Q: What does HSE06 give for the (100) surface of BaZnAl3 (I-4m2) (8.9 Å film) (remark: doubtful: it includes the strain energy of another functional's geometry)?
A: The surface energy is 0.9 J/m².

Q: What does PBEsol give for the (100) surface of Pb2SeTe (Pmmn) (17.7 Å film) (remark: doubtful)?
A: The surface energy is 0.3 J/m².